First-principles data

At the DFT-r2SCAN level, cubic YScCu4(110) (space group F-43m) shows a surface energy per unit area of 1.38 J m-2. According to DFT-r2SCAN, orthorhombic Pt3Ag (space group Cmmm) has a calculated E_gap of 0.00 eV.